Simulation summary

At the DFT (PBEsol) level, Cd4Te3Se (Cm) shows a V/N of 33 Å³ per atom. According to DFT (r2SCAN), PtV8 (I4/mmm) has a V/N of 13 Å³ per atom.